When a sheet of antimony(III) bromide (SbBr3) (space group R-3, No. 148) (4-layer-thick film) is calculated with PBE+D3(BJ), the ionization potential is 6.54 eV.

We ran rev-vdW-DF2 on a sheet of ordered WSe0.25S1.75 (space group R3m, No. 160) (1 layer thick) (remark: doubtful) and found that its ionization potential is 5.71 eV.